Relaxed structures from a DFT study of these cases:
- the C-O pair (C off-centre on a vacant Ni site and O off-centre on a vacant Ni site) in NiAl (Pm-3m); CsCl type structure, 108-site supercell
- C off-centre on a vacant Ni site in NiAl (Pm-3m); CsCl type structure, 108-site supercell
- O off-centre on a vacant Ni site in NiAl (Pm-3m); CsCl type structure, 108-site supercell

They can include metastable forms, forms that only their symmetry keeps from distorting, and reference structures, such as a clean host or a free molecule. Many lattices were held, and may come from another functional. Learned potentials proposed many of the starting structures, and made any amorphous part.

A supercell with C in place of Ni and O in place of Ni (54 Al, 1 C, 52 Ni and 1 O atoms), relaxed in r2SCAN:
108
Lattice="8.5863 0 8.5863 0 8.5863 8.5863 -8.5863 0 8.5863" pbc="T T T"
Al -1.416 1.436 4.275
Al 1.428 1.432 4.29
Ni -0.001 0.006 5.724
Ni 2.862 0.026 5.724
Ni -2.762 0.052 5.724
Ni -2.803 2.853 5.724
Ni -0.034 2.859 5.724
Ni 2.862 2.854 5.724
Ni -0.021 5.704 5.724
Al -4.367 1.462 7.081
Al -1.416 1.436 7.174
Al 1.428 1.432 7.159
Al 4.297 1.432 7.159
Al 1.404 4.247 7.183
Al -1.437 4.301 7.169
Ni -2.92 0.014 8.529
Ni 2.862 0.006 8.587
Ni -5.724 2.853 8.646
Ni -2.889 2.863 8.559
Ni -0.015 2.853 8.601
Ni 2.862 2.859 8.621
Ni 5.739 2.853 8.601
Ni 0.026 5.737 8.561
Ni 2.862 5.704 8.607
Ni -5.724 0.052 8.686
Al -7.174 1.436 10.033
Al -4.275 1.436 10.033
Al -1.431 1.424 10.017
Al 1.412 1.436 10.002
Al 4.312 1.436 10.002
Al 7.155 1.424 10.017
Al -4.279 4.301 10.012
Al -1.431 4.3 10.017
Al 1.417 4.301 10.023
Al 4.307 4.301 10.023
Al -1.431 7.166 10.017
Al 1.439 7.151 10.023
Ni 2.862 0.052 11.349
Ni -5.724 0.006 11.448
Ni -5.724 2.859 11.414
Ni -2.847 2.853 11.434
Ni 2.862 2.853 11.389
Ni 8.572 2.853 11.434
Ni -5.724 5.704 11.428
Ni -0.005 8.582 11.443
Ni 0.058 0.014 11.506
Ni 5.667 0.014 11.506
Ni 0.027 2.863 11.476
Ni 5.697 2.863 11.476
Ni -2.888 5.737 11.474
Ni 0.002 5.738 11.45
Ni 2.862 5.704 11.477
Al -4.29 1.432 12.876
Al -1.446 1.436 12.861
Al -7.183 4.247 12.852
Al -4.266 4.247 12.852
Al -1.426 4.301 12.865
Al 1.454 4.273 12.902
Al 4.27 4.273 12.902
Al 7.15 4.301 12.865
Al -4.321 7.189 12.907
Al -1.425 7.151 12.888
Al 1.432 7.163 12.88
Al 4.292 7.163 12.88
Al 1.505 1.462 12.953
Al 4.219 1.462 12.953
Ni -2.862 0.006 14.311
Ni -0.1 0.052 14.311
O 2.862 1.483 14.311
Ni -2.828 2.859 14.311
Ni -0.059 2.853 14.311
Ni -5.724 5.437 14.311
Ni -2.841 5.704 14.311
Ni 0.028 5.704 14.311
Ni 2.862 5.741 14.311
Ni 5.696 5.704 14.311
C -5.724 7.335 14.311
Al 1.505 1.462 15.668
Al 1.454 4.273 15.719
Al 4.27 4.273 15.719
Al -7.128 7.189 15.714
Al -4.321 7.189 15.714
Al -1.425 7.151 15.733
Al 1.432 7.163 15.741
Al 4.292 7.163 15.741
Al 7.15 7.151 15.733
Al -1.446 1.436 15.76
Al -4.266 4.247 15.769
Al -1.426 4.301 15.756
Ni 0.058 0.014 17.115
Ni 0.027 2.863 17.145
Ni -2.888 5.737 17.147
Ni 2.862 5.704 17.144
Ni 0.002 5.738 17.171
Ni 5.723 5.738 17.171
Ni -0.005 8.582 17.178
Ni 5.729 8.582 17.178
Al -1.431 4.3 18.604
Al 1.417 4.301 18.598
Al -4.301 7.151 18.609
Al -1.431 7.166 18.604
Al 1.439 7.151 18.598
Al 4.285 7.151 18.598
Ni -2.864 5.738 20.036
Ni -2.857 8.582 20.03
Ni 0.026 5.737 20.06
Al -1.437 7.151 21.474
Al 1.459 7.189 21.493

A supercell with C in place of Ni and O in place of Ni (54 Al, 1 C, 52 Ni and 1 O atoms), relaxed in r2SCAN:
108
Lattice="8.5863 0 8.5863 0 8.5863 8.5863 -8.5863 0 8.5863" pbc="T T T"
Ni 0.037 0.007 0.052
Al -1.422 1.436 4.274
Al 1.431 1.436 4.286
Ni -2.762 0.038 5.724
Ni 0.016 0.041 5.724
Ni 2.86 0.042 5.724
Ni 5.666 0.011 5.724
Ni -2.9 2.817 5.724
Ni -0.021 2.864 5.724
Ni -0.022 5.408 5.724
Al -4.325 1.425 7.14
Al -1.422 1.436 7.175
Al 1.431 1.436 7.163
Al 4.297 1.437 7.165
Al 1.432 4.23 7.211
Al -1.476 4.261 7.186
Ni 2.866 0.008 8.587
Ni -5.705 2.861 8.595
Ni -2.873 2.859 8.595
Ni -0.017 2.855 8.613
Ni 2.882 2.857 8.61
Ni 0.009 5.749 8.579
Ni 2.858 5.723 8.597
Ni -5.752 0.041 8.666
Al -4.271 1.424 10.032
Al -1.449 1.421 10.009
Al 4.315 1.424 10.003
Al 7.137 1.421 10.025
Al -7.158 1.454 10.043
Al 1.428 1.454 9.992
Al -4.279 4.308 10.015
Al -1.445 4.313 10.021
Al 1.429 4.297 10.028
Al 4.307 4.308 10.02
Al 1.443 7.145 10.037
Al -1.444 7.163 10.029
Ni -5.72 0.008 11.448
Ni 0.037 0.007 11.397
Ni 2.834 0.041 11.368
Ni -5.705 2.857 11.425
Ni -2.848 2.858 11.446
Ni -0.023 2.87 11.431
Ni 2.882 2.861 11.44
Ni 5.713 2.859 11.44
Ni -0.008 5.741 11.441
Ni -0.003 8.579 11.423
Ni 2.868 5.726 11.457
Ni -2.892 5.754 11.484
Ni -2.915 8.582 11.504
Al 1.43 1.474 12.849
Al -7.154 4.23 12.824
Al 7.11 4.261 12.849
Al -4.29 1.437 12.87
Al -1.394 1.418 12.893
Al 4.262 1.425 12.895
Al -4.261 4.265 12.867
Al -1.424 4.296 12.876
Al 1.428 4.304 12.861
Al 4.296 4.298 12.881
Al -4.343 7.2 12.937
Al -1.418 7.16 12.892
Al 1.434 7.162 12.891
Al 4.279 7.155 12.889
Ni -2.816 2.829 14.311
Ni -5.702 2.869 14.311
Ni 0.031 2.852 14.311
Ni 2.836 2.863 14.311
Ni -5.747 5.486 14.311
Ni -2.839 5.725 14.311
Ni 0.011 5.698 14.311
Ni 2.855 5.69 14.311
Ni 5.733 5.746 14.311
C -5.799 7.438 14.311
Al -1.394 1.418 15.728
Al -1.424 4.296 15.745
Al 4.296 4.298 15.74
Al -7.185 7.222 15.711
Al -4.343 7.2 15.685
Al -1.418 7.16 15.73
Al 1.434 7.162 15.73
Al 4.279 7.155 15.732
Al 7.204 7.194 15.691
Al 1.43 1.474 15.772
Al -4.261 4.265 15.754
Al 1.428 4.304 15.76
Ni -2.892 5.754 17.137
Ni -2.915 8.582 17.117
Ni 5.765 8.577 17.132
Ni -2.848 2.858 17.176
Ni -0.023 2.87 17.19
Ni -0.008 5.741 17.18
Ni 2.868 5.726 17.164
Ni 5.738 5.757 17.157
Ni -0.003 8.579 17.199
Al -1.445 4.313 18.6
Al 1.429 4.297 18.593
Al 1.443 7.145 18.584
Al -4.294 7.163 18.611
Al -1.444 7.163 18.592
Al 4.292 7.163 18.597
Ni -0.017 2.855 20.008
Ni 0.009 5.749 20.042
Ni 2.858 5.723 20.025
Ni -2.848 5.757 20.05
Ni -2.821 8.577 20.076
Al -1.383 7.194 21.517
Al 1.401 7.222 21.497
O 0.026 7.382 22.897

A supercell with C in place of Ni and O in place of Ni (54 Al, 1 C, 52 Ni and 1 O atoms), relaxed in r2SCAN:
108
Lattice="8.5863 0 8.5863 0 8.5863 8.5863 -8.5863 0 8.5863" pbc="T T T"
Al -1.425 1.426 4.271
Al 1.43 1.424 4.292
Ni -2.776 0.03 5.727
Ni -0.004 0.004 5.722
Ni 2.862 0.039 5.732
Ni -2.871 2.838 5.712
Ni -0.025 2.844 5.718
Ni 0.008 5.705 5.751
Al -4.291 1.448 7.119
Al -1.45 4.282 7.144
Al -1.422 1.437 7.173
Al 1.42 1.428 7.155
Al 4.304 1.428 7.155
Al 1.417 4.255 7.192
Ni 2.862 0.032 8.584
Ni -5.724 2.848 8.584
Ni 2.862 2.842 8.602
Ni -2.845 2.876 8.592
Ni -0.008 2.875 8.6
Ni -2.841 5.738 8.586
Ni -0.069 5.724 8.573
Ni -5.724 0.317 8.688
Al -1.424 1.418 10.022
Al 1.407 1.437 10.007
Al 4.317 1.437 10.007
Al 7.149 1.418 10.022
Al -4.287 4.3 10.009
Al -1.441 4.304 10.035
Al 1.451 4.304 10.003
Al 4.273 4.304 10.003
Al 1.484 7.11 9.971
Al -1.444 7.165 10.028
Al -7.204 1.473 10.061
Al -4.244 1.473 10.061
Ni 2.862 0.037 11.336
Ni -5.724 2.872 11.449
Ni -2.842 2.863 11.449
Ni -0.002 2.867 11.442
Ni 2.862 2.856 11.441
Ni 5.726 2.867 11.442
Ni 8.566 2.863 11.449
Ni -5.724 5.713 11.441
Ni 0.031 5.74 11.416
Ni 0.011 8.559 11.431
Ni -2.9 5.747 11.486
Ni 2.862 5.716 11.518
Ni -2.912 8.574 11.49
Al -4.292 1.424 12.879
Al -1.437 1.426 12.857
Al 1.455 1.428 12.886
Al 4.269 1.428 12.886
Al -7.194 4.249 12.853
Al -4.255 4.249 12.853
Al -1.419 4.302 12.874
Al 1.415 4.289 12.875
Al 4.309 4.289 12.875
Al 7.144 4.302 12.874
Al -1.428 7.144 12.883
Al -4.348 7.21 12.926
Al 1.439 7.165 12.893
Al 4.286 7.165 12.893
Ni -2.858 0.004 14.309
Ni -0.086 0.03 14.313
Ni -2.838 2.844 14.305
Ni 0.009 2.838 14.298
Ni -5.724 2.871 14.315
Ni 2.862 2.882 14.291
Ni -5.724 5.456 14.262
Ni -2.87 5.705 14.337
Ni 0.004 5.723 14.305
Ni 2.862 5.689 14.297
Ni 5.72 5.723 14.305
C -5.724 7.386 14.381
Al 1.429 1.448 15.706
Al -1.412 4.282 15.73
Al 1.424 4.293 15.743
Al 4.301 4.293 15.743
Al -1.418 7.157 15.73
Al 1.442 7.156 15.737
Al 4.282 7.156 15.737
Al 7.142 7.157 15.73
Al -1.44 1.437 15.759
Al -4.279 4.255 15.778
Al -7.116 7.145 15.771
Al -4.332 7.145 15.771
O -5.724 6.925 17.13
Ni -8.555 8.571 17.146
Ni -2.893 8.571 17.146
Ni -2.855 2.875 17.186
Ni -0.017 2.876 17.178
Ni -2.793 5.724 17.16
Ni -0.021 5.738 17.173
Ni 2.862 5.694 17.152
Ni -0.012 8.575 17.178
Ni 5.736 8.575 17.178
Al -1.421 4.304 18.622
Al 1.425 4.3 18.595
Al -4.346 7.11 18.557
Al 1.444 7.146 18.591
Al 4.28 7.146 18.591
Al -1.419 7.165 18.614
Ni -2.894 5.74 20.003
Ni -5.724 8.574 20.02
Ni -2.874 8.559 20.017
Ni 0.038 5.747 20.073
Ni 0.05 8.574 20.077
Al -1.434 7.144 21.469
Al 1.485 7.21 21.512

A supercell with C in place of Ni and O in place of Ni (54 Al, 1 C, 52 Ni and 1 O atoms), relaxed in r2SCAN:
108
Lattice="8.5863 0 8.5863 0 8.5863 8.5863 -8.5863 0 8.5863" pbc="T T T"
Ni 0.001 0.024 2.827
Ni -0.013 2.862 2.926
Al -1.428 1.427 4.278
Al 1.434 1.432 4.3
Ni -2.761 0.033 5.719
Ni 0.001 0.008 5.719
Ni 2.856 0.037 5.725
Ni 5.716 0.01 5.728
Ni -2.868 2.833 5.71
Ni -0.019 2.863 5.702
Al -4.306 1.379 7.09
Al -1.419 1.439 7.17
Al 1.424 1.441 7.162
Al 4.287 1.432 7.152
Al -1.439 4.29 7.16
Al 1.405 4.259 7.184
Ni 2.86 0.005 8.584
Ni 5.744 0.005 8.586
Ni -5.434 2.825 8.574
Ni -2.87 2.859 8.585
Ni -0.031 2.859 8.595
Ni 2.889 2.861 8.606
Ni 5.714 2.861 8.593
Ni 2.859 5.716 8.606
Ni 0.023 5.756 8.562
Ni 0.027 8.514 8.555
Ni -5.739 0.045 8.693
Al -1.429 1.422 10.019
Al 1.41 1.445 10
Al 4.306 1.435 10.01
Al 7.157 1.443 10.004
Al -7.216 1.485 9.981
Al -4.265 4.316 10.027
Al -1.428 4.302 10.015
Al 1.422 4.285 10.021
Al 4.291 4.298 10.032
Al 1.441 7.145 10.031
Al -1.436 7.159 10.027
Al -4.249 1.408 10.061
Ni 2.856 0.038 11.348
Ni -5.741 0.019 11.448
Ni -5.748 2.859 11.423
Ni 5.741 2.873 11.436
Ni 0 5.739 11.449
Ni 2.858 2.836 11.464
Ni -2.849 2.862 11.458
Ni -0.001 2.866 11.465
Ni -2.877 5.742 11.469
Ni 2.855 5.719 11.459
Al -4.295 1.438 12.885
Al -1.447 1.429 12.861
Al 1.46 1.416 12.896
Al 4.279 1.429 12.883
Al -7.172 4.271 12.862
Al -4.275 4.265 12.86
Al -1.427 4.303 12.871
Al 1.429 4.297 12.865
Al 4.295 4.293 12.873
Al 7.136 4.305 12.882
Al -4.326 7.191 12.901
Al -1.413 7.152 12.883
Al 1.429 7.158 12.891
Al 4.274 7.159 12.892
Ni 0.008 2.84 14.237
Ni -0.098 0.066 14.34
Ni -5.728 2.886 14.307
Ni -2.828 2.859 14.321
Ni 2.842 2.878 14.313
Ni -5.731 5.51 14.315
Ni -2.846 5.713 14.308
Ni 0.009 5.683 14.343
Ni 2.844 5.674 14.324
Ni 5.717 5.726 14.309
Ni 8.571 5.715 14.309
C -5.727 7.463 14.308
Al 4.323 4.319 15.722
Al 7.143 7.148 15.725
Al -7.121 7.197 15.714
Al -4.321 7.182 15.717
Al -1.43 7.156 15.724
Al 1.441 7.168 15.728
Al 4.281 7.162 15.735
Al -1.433 1.461 15.78
Al 1.409 1.477 15.785
Al -4.275 4.269 15.76
Al -1.416 4.274 15.768
Al 1.386 4.254 15.787
Ni -2.896 8.572 17.131
O 1.166 2.875 17.172
Ni -2.87 5.731 17.155
Ni 2.836 5.716 17.162
Ni -0.009 5.805 17.175
Ni 5.734 5.752 17.173
Ni -0.006 8.563 17.175
Al -1.429 4.289 18.586
Al 1.379 4.255 18.553
Al -4.301 7.151 18.613
Al -1.44 7.171 18.615
Al 1.438 7.161 18.599
Al 4.287 7.155 18.591
Ni -2.869 5.741 20.038
Ni 0.013 5.71 20.022
Ni 2.848 5.698 19.994
Ni -2.854 8.572 20.046
Ni 0.041 8.584 20.08
Ni 5.68 8.58 20.071
Al -1.429 7.154 21.476
Al 1.453 7.186 21.488
